First-principles data

DFT-PBEsol run on Ba2Pt (space group R-3m), (11-20) surface, 11.3 Å film finished: electron work function = 2.3 eV
DFT (LDA) run on MgHgTe2 (space group Pmn21) (remark: doubtful: it includes the strain energy of another functional's geometry) finished: E_form = -0.5 eV/atom
DFT-PBEsol run on FrAt (space group Pm-3m), (110) surface, 13.2 Å film finished: γ_surf = 0.1 J/m2
DFT-r2SCAN run on VCo2Ga3 (space group P4/mmm) finished: compression modulus = 185 GPa
DFT-r2SCAN run on LiCa2Y3S6 (space group C2/m) finished: E_form = -2.3 eV/atom
r2SCAN+D3(BJ) run on Ni3GaTe2 (space group P63/mmc), sheet, 4 layers finished: electronic density of states near the Fermi level (within about 0.2 eV) = 0.592 states/eV per atom
r2SCAN+D3(BJ)-ATM run on Cu2Al (space group I41/amd), (001) surface, 11.1 Å film finished: electronic density of states near the Fermi level (within about 0.2 eV) = 0.258 states/eV per atom
DFT (LDA) run on Ge2PtSe2Te2 (space group C2/m), sheet, 1 layer finished: valence band maximum below the vacuum level = 5.6 eV